According to DFT-r2SCAN, ordered Sn0.625Ge0.375 (Cm, monoclinic) (+3% uniaxial deformation along [010]) has a calculated energy gap of 0.00 eV.

At the DFT-PBE level, GaB2N2P (P3m1, trigonal) shows a calculated energy gap of 0.83 eV.

According to DFT-PBE, YGe2TaO8 (I-4m2, tetragonal) (lattice fixed to that of YSi2TaO8) has a calculated energy gap of 3.98 eV.

According to DFT-PBEsol, ordered Sc0.75Ga0.25N (R-3m, rhombohedral) has a calculated energy gap of 0.41 eV.